Calculated properties

Crystal  Space group  Theory  Result
Ac2ThN2H4  No. 119  r2SCANh  theoretical least direct gap 2.26 eV; density 7.90 g/cm³; energy above competing phases -10 meV/atom
Ca2BrClF2  No. 99  HSE06 hybrid DFT  theoretical least direct gap 6.79 eV